Computed values

gaseous NbCl4, name: niobium tetrachloride by CCSD(T)//ωB97X-D3(BJ) (remark: not checked against measurements) → vertical ionization potential 7.93 eV, ionization energy (adiabatic) 7.74 eV, vertical electron affinity (VEA) 2.12 eV, adiabatic electron affinity E_ea 2.58 eV, anion vertical detachment energy 2.92 eV
Mo/Rh(110) (single adatom) by GGA-PBEsol (remark: the adatom is metastable, as it's lower once it enters or rearranges the surface) → ΔE_ex (exchange with a surface atom) -0.697 eV
the reaction SiH2Cl2* → SiHCl2* + H* on Co/Si-terminated CoSi(100) precovered with 8.5 Cl per nm², 1.17 nm² cell by optB88-vdW//rev-vdW-DF2 (remark: the same calculation in rev-vdW-DF2 missed its lab check on clean surfaces' barriers; the surface itself rearranges; getting through the layer probably has a higher barrier; it binds differently on the clean surface; the top lies below the separated reactants or products) → change in transition-state energy from the clean surface, with both energies relative to the gas 1.97 eV
amorphous HfO2 with 6.7 F atoms/nm², band of the antisymmetric Hf-F stretch of F bonded to two Hf (mixed with the skeletal bend at Hf bonded to five F and O; one mode per cell), cell covering 1.2 square nanometres by r2SCAN+rVV10 (remark: one small patch, and a learned potential made the glass) → average bond length for the stretching mode 2.111 Å, interatomic force constant along the bond axis, from the Cartesian Hessian 7.0 eV/Å², participation of the named motion in the band 62 %
thermal ALD of Mo3Si on Si-terminated Mo3Si(110) from Mo((CH3)3CN)2(N(CH3)2)2, then SiH2Cl2, doses: 10 Pa for 2 s then 100 Pa for 10 s, with 5 s purges by a mean-field microkinetic model on RPBE//rev-vdW-DF2 (worse than guessing on published processes) (remark: this model missed its lab check; growth from the precursor alone may be false; the model has no sink for the precursor's carbon, so any that stays limits growth; some by-products' volatility is assumed; saturation is unsure, as dense layers rebuild the surface; no growth of Mo3Si; that may be false, as this functional puts deposition too far uphill) → net GPC (Mo, 100 °C) 0.00 atoms/nm², net GPC (Si, 100 °C) 0.00 atoms/nm², net GPC (Mo, 200 °C) 0.00 atoms/nm², net GPC (Si, 200 °C) 0.00 atoms/nm², net GPC (Mo, 300 °C) 0.00 atoms/nm², net GPC (Si, 300 °C) 0.00 atoms/nm²
superlattice of alternating (001) layers of perovskite SrTiO3 and CaZrO3, 1 and 1 cation planes in turn, stress-free, space group Pc, pseudocubic axes a ≤ b by GGA-PBEsol (remark: the same calculation in r2SCAN+rVV10 missed its lab check; the cell is polar, so this may be a frozen ferroelectric's response; omits the quantum motion that keeps real SrTiO3 non-polar) → soft phonon frequency for polarization along a 49 cm⁻¹, soft-mode wavenumber along b 49 cm⁻¹, frequency of the soft mode polarized along c 49 cm⁻¹, Δε_soft/ε_ion along a 0.24, fractional soft-mode contribution to ε_ion along b 0.24, soft-mode dielectric strength normalised to the sum over all polar phonons (E ∥ c) 0.53
SiO2 on Si(001), Si atom (bonded to 3 O at 1.62 to 1.63 Å and 1 Si at 2.40 Å; 1.3 Å from the defect's centre; 2.4 Å into the amorphous SiO2 from the interface) at an O vacancy (charge 0; 1.4 Å into the amorphous SiO2 from the interface) in a stack by r2SCAN ΔSCF on HSE06 geometries (remark: atoms' shifts narrowly missed their lab check; one small model of the interface; the frozen core made Si's shifts 12% too large in test molecules; includes this model's interface dipole) → ΔE_B(Si 2p) referenced to the mean E_B inside the Si without the defect 2.98 eV
the reaction SiH2OC(CH3)(CHC(CH3)(O))* → SiHOC(CH3)(CHC(CH3)(O))* + H* on Mo(110) by harmonic transition-state theory on rev-vdW-DF2 (remark: this method missed its lab check on barriers) → 200 °C forward rate constant, log10(k/s⁻¹) 13.0, 300 °C forward rate constant, log10(k/s⁻¹) 13.1, 400 °C forward rate constant, log10(k/s⁻¹) 13.1, log10 of the reverse rate constant in s⁻¹ at 300 °C, per site at unit coverages 10.6